Within LC-ωPBE-D3(BJ)/SMD//B3LYP-D4, H3PO4-assisted hydrolysis of the Si–N bond in the silicon nitride cluster model Si(NHSiH3)F2-NHSiH3 in aqueous solution (microsolvated by 3 extra waters, 1 mol/L etchant, associative route, not the most favorable path found) (remark: this method missed its lab check; ωB97M-V's Si-N barriers are far below those from measured etch rates) is found to have an overall free-energy barrier ΔG‡ (25 °C, largest climb from the reactants or any earlier minimum) of 69.3 kJ/mol.
the aqueous cleavage of the Si-N bond of Si(NH2)3-NHSi(OH)3 (a cluster model of silicon nitride) by acid hydrolysis with H3O⁺ (3 further explicit waters, etchant at 1 mol/L, associative path) was studied in r2SCAN-D4/SMD//B3LYP-D4 (remark: this method missed its lab check; probably overstates the barrier, as another protonated group would leave first; ωB97M-V's Si-N barriers are far below those from measured etch rates), where its overall free-energy barrier ΔG‡ (25 °C, largest climb from the reactants or any earlier minimum) equals 54.0 kJ/mol and its log10 of the per-bond transition state theory rate in s⁻¹ at 25 °C in 1 M etchant equals 3.3.
Ge-O bond breaking by H2O in the water-solvated Ge(OH)3-OGeH3 cluster model of GeO2 (extra explicit H2O: 3, medium: pure water, path: associative, not the lowest found) was studied in ωB97M-V/SMD//B3LYP-D4 (remark: this method missed its lab check), where its overall free-energy barrier ΔG‡ (25 °C, largest climb from the reactants or any earlier minimum) equals 68.4 kJ/mol.
the aqueous reaction Si(NH2)2(OH)-NHSiH3 + F⁻ + NH4⁺ (Si–N cleavage, silicon nitride cluster model) (1 M pre-complexed etchant, +3 explicit H2O, associative route) was studied in ωB97M-V/SMD//B3LYP-D4 (remark: this method missed its lab check; probably overstates the barrier, as another protonated group would leave first; ωB97M-V's Si-N barriers are far below those from measured etch rates), where its overall free-energy barrier ΔG‡ (25 °C, largest climb from the reactants or any earlier minimum) equals 55.9 kJ/mol and its log10 of the Eyring rate constant per bond (s⁻¹) at 25 °C and 1 M preassociated etchant equals 3.0.
Within ωB97M-V/SMD//B3LYP-D4, the aqueous cleavage of the Si-O bond of Si(OSi(OH)3)(OH)2-OSi(OH)3 (a cluster model of SiO2) by OH⁻ (3 extra explicit H2O, [etchant] = 1 M, associative pathway) (remark: this method missed its lab check) is found to have an overall free-energy barrier ΔG‡ (25 °C, largest climb from the reactants or any earlier minimum) of 50.9 kJ/mol and a log10 of the per-bond transition state theory rate in s⁻¹ at 25 °C in 1 M etchant of 3.9.
Within LC-ωPBE-D3(BJ)/SMD//B3LYP-D4, the wet-etch step in which aqueous HF2⁻ breaks the Ge-H bond of SiGe (modeled as the cluster Ge(SiH3)2(OH)-H) (microsolvated by 3 additional H2O, c(etchant) = 1 mol/L, direct path without an adduct) (remark: this method missed its lab check; ωB97M-V's barriers for Ge and SiGe are far above those from measured etch rates) is found to have an overall free-energy barrier ΔG‡ (25 °C, largest climb from the reactants or any earlier minimum) of 119.3 kJ/mol and a log10 of the per-bond transition state theory rate in s⁻¹ at 25 °C in 1 M etchant of -8.1.
the aqueous cleavage of the Si-N bond of Si(NH2)2-NH in the ring Si(NH2)2NH(SiH2NH) (a cluster model of silicon nitride) by water (associative mechanism, in pure water, 3 extra water molecules treated explicitly) was studied in PBE0-D3(BJ)/SMD//B3LYP-D4 (remark: this method missed its lab check; ωB97M-V's Si-N barriers are far below those from measured etch rates), where its overall free-energy barrier ΔG‡ (25 °C, largest climb from the reactants or any earlier minimum) equals 66.5 kJ/mol and its log10 of the pseudo-first-order Eyring rate constant per bond in s⁻¹ at 25 °C in pure water equals 1.1.
the breaking of the germanium–germanium bond in GeH(GeH3)(SiH3)-GeH3 (a molecular model of SiGe) by the HF2⁻ ion in water (extra explicit waters: 3, etchant: 1 M, mechanism: direct (no adduct), path: alternative to the lowest found) was studied in ωB97M-V/SMD//B3LYP-D4 (remark: this method missed its lab check; ωB97M-V's barriers for Ge and SiGe are far above those from measured etch rates), where its overall free-energy barrier ΔG‡ (25 °C, largest climb from the reactants or any earlier minimum) equals 161.8 kJ/mol.